First-principles data

## N dangling bond bonded to three Ga in the Al$_{2}$O$_{3}$/GaN(0001) interfacial region, 1.0 Å into the GaN from interface 2, the N face, (000-1), of GaN against Al2O3, total charge 0, reaction: N-H + H′2 → N-H′ + HH′
HSE06 + transition-state theory with a kT/h prefactor results
remark: one path at one site in one model; not checked against measurements
log10 of the forward rate constant (s⁻¹) from the ZPE-corrected barrier at 125 °C: -25.9
log10 of the forward rate constant (s⁻¹) from the ZPE-corrected barrier at 400 °C: -9.8
log10 of the ZPE-corrected reverse rate constant in s⁻¹ at 125 °C: -25.9
log10 of the ZPE-corrected reverse rate constant in s⁻¹ at 400 °C: -9.8

## near-interface Ge dangling-bond defect backed by one Ge and two Si at SiO$_{2}$ on relaxed Si$_{0.75}$Ge$_{0.25}$(001), 1.4 Å into the Si0.75Ge0.25 from interface 1, total charge 0, reaction: Ge• + H2O → Ge-OH + H
HISS + transition-state theory with a kT/h prefactor results
remark: one path at one site in one model; the bonds that change differ from those named; the released atom ends up bonded, not free; more than one step, with one saddle converged; not checked against measurements
log10 of the forward rate constant (s⁻¹) from the ZPE-corrected barrier at 125 °C: -9.2
log10 of the forward rate constant (s⁻¹) from the ZPE-corrected barrier at 400 °C: 0.1

## vacant O site near the amorphous Al$_{2}$O$_{3}$/monolayer MoS$_{2}$ interface, 1.5 Å into the amorphous Al2O3 from interface 1, total charge +2, reaction: H in the O vacancy + H on a nearby anion → the vacancy + H2
r2SCAN+rVV10 + transition-state theory with a kT/h prefactor results
remark: one path at one site in one model; may include a change elsewhere in the stack; not checked against measurements
log10 of the forward rate constant (s⁻¹) from the ZPE-corrected barrier at 125 °C: -3.8
log10 of the forward rate constant (s⁻¹) from the ZPE-corrected barrier at 400 °C: 3.3

## an As dangling bond (backed by three Ga) near the interface of HfO2 on GaAs(110), 1.3 Å into the GaAs from interface 1, the upper (110) face of GaAs against HfO2, total charge +1, reaction: As-H + H on an anion → bare As + H2
HISS + transition-state theory with a kT/h prefactor results
remark: one path at one site in one model; an end point may not be fully relaxed; more than one step, with one saddle converged; HSE06 and r2SCAN have different tops; not checked against measurements
log10 of the forward rate constant (s⁻¹) from the ZPE-corrected barrier at 125 °C: -10.2
log10 of the forward rate constant (s⁻¹) from the ZPE-corrected barrier at 400 °C: -0.5

## Si₂Ge≡Si• defect at the SiO$_{2}$/Si$_{0.5}$Ge$_{0.5}$(001) interface, Si$_{0.5}$Ge$_{0.5}$ pseudomorphic to Si, 0.8 Å into the Si0.5Ge0.5 from interface 2, total charge 0, reaction: Si-H + H2O → Si-OH + H2
HSE06 + transition-state theory with a kT/h prefactor results
remark: one path at one site in one model; not checked against measurements
log10 of the forward rate constant (s⁻¹) from the ZPE-corrected barrier at 125 °C: -1.1
log10 of the forward rate constant (s⁻¹) from the ZPE-corrected barrier at 400 °C: 4.8
log10 of the ZPE-corrected reverse rate constant in s⁻¹ at 125 °C: -4.2
log10 of the ZPE-corrected reverse rate constant in s⁻¹ at 400 °C: 3.0

## an O vacancy near the interface of HfSiO4 on Si(001), 2.7 Å into the amorphous HfSiO4 from interface 1, the upper (001) face of Si against HfSiO4, total charge 0, reaction: the O vacancy + H2 → 2 H on its cations
r2SCAN + transition-state theory with a kT/h prefactor results
remark: one path at one site in one model; not checked against measurements
log10 of the forward rate constant (s⁻¹) from the ZPE-corrected barrier at 125 °C: 5.5
log10 of the forward rate constant (s⁻¹) from the ZPE-corrected barrier at 400 °C: 8.8

## V_O near the nitrided SiO$_{2}$/polar-face 4H-SiC interface, 0.4 Å into the amorphous SiO2 from interface 1, the Si face, (0001), of 4H-SiC against nitrided SiO2, total charge 0, reaction: Si-Si + HCl → Si-Cl + H-Si
HSE06 + transition-state theory with a kT/h prefactor results
remark: one path at one site in one model; may include a change elsewhere in the stack; not checked against measurements
log10 of the forward rate constant (s⁻¹) from the ZPE-corrected barrier at 125 °C: 3.3
log10 of the forward rate constant (s⁻¹) from the ZPE-corrected barrier at 400 °C: 7.5
log10 of the ZPE-corrected reverse rate constant in s⁻¹ at 125 °C: -8.9
log10 of the ZPE-corrected reverse rate constant in s⁻¹ at 400 °C: 0.2

## a Si dangling bond (backed by two N and one O) near the interface of Si4O5N2 on Si(001), 1.9 Å into the amorphous Si4O5N2 from interface 1, total charge 0, reaction: Si• + H2S → Si-SH + H
HISS + transition-state theory with a kT/h prefactor results
remark: one path at one site in one model; not checked against measurements
log10 of the forward rate constant (s⁻¹) from the ZPE-corrected barrier at 125 °C: 6.8
log10 of the forward rate constant (s⁻¹) from the ZPE-corrected barrier at 400 °C: 9.5

## normal Al-O bond at the orthorhombic HfO$_{2}$(100)/amorphous Al$_{2}$O$_{3}$ interface, 1.1 Å into the amorphous Al2O3 from interface 1, total charge 0, reaction: Al-O + H2 → Al-H + H-O
RPBE + transition-state theory with a kT/h prefactor results
remark: one path at one site in one model; may include a change elsewhere in the stack; r2SCAN's zero-point terms may not suit the hybrids; not checked against measurements
log10 of the forward rate constant (s⁻¹) from the ZPE-corrected barrier at 125 °C: 5.8
log10 of the forward rate constant (s⁻¹) from the ZPE-corrected barrier at 400 °C: 8.9
log10 of the ZPE-corrected reverse rate constant in s⁻¹ at 125 °C: 8.2
log10 of the ZPE-corrected reverse rate constant in s⁻¹ at 400 °C: 10.4

## O monovacancy near the interface of ZnO(11$\bar{2}$0) capped with amorphous Al$_{2}$O$_{3}$, 3.8 Å into the ZnO from interface 1, total charge 0, reaction: the O vacancy + H2 → 2 H on its cations
RPBE + transition-state theory with a kT/h prefactor results
remark: one path at one site in one model; not checked against measurements
log10 of the forward rate constant (s⁻¹) from the ZPE-corrected barrier at 125 °C: 10.2
log10 of the forward rate constant (s⁻¹) from the ZPE-corrected barrier at 400 °C: 11.6
log10 of the ZPE-corrected reverse rate constant in s⁻¹ at 125 °C: -3.0
log10 of the ZPE-corrected reverse rate constant in s⁻¹ at 400 °C: 3.7

## regular Al–O bond near the Al$_{2}$O$_{3}$/As-terminated In$_{0.5}$Ga$_{0.5}$As(001) interface, 1.7 Å into the amorphous Al2O3 from interface 1, the upper As-terminated (001) face of In0.5Ga0.5As against Al2O3, total charge 0, reaction: Al-O + H2 → Al-H + H-O
r2SCAN + transition-state theory with a kT/h prefactor results
remark: one path at one site in one model; may include a change elsewhere in the stack; not checked against measurements
log10 of the forward rate constant (s⁻¹) from the ZPE-corrected barrier at 125 °C: 0.9
log10 of the forward rate constant (s⁻¹) from the ZPE-corrected barrier at 400 °C: 6.0
log10 of the ZPE-corrected reverse rate constant in s⁻¹ at 125 °C: -4.9
log10 of the ZPE-corrected reverse rate constant in s⁻¹ at 400 °C: 2.6

## oxygen vacancy near the interface of germanium (001) with GeO$_{2}$, 2.1 Å into the amorphous GeO2 from interface 1, total charge 0, reaction: Ge-Ge + H2O → Ge-OH + H-Ge
HSE06 + transition-state theory with a kT/h prefactor results
remark: one path at one site in one model; r2SCAN's zero-point terms may not suit the hybrids; not checked against measurements
log10 of the forward rate constant (s⁻¹) from the ZPE-corrected barrier at 125 °C: -8.1
log10 of the forward rate constant (s⁻¹) from the ZPE-corrected barrier at 400 °C: 0.7
log10 of the ZPE-corrected reverse rate constant in s⁻¹ at 125 °C: 1.4
log10 of the ZPE-corrected reverse rate constant in s⁻¹ at 400 °C: 6.3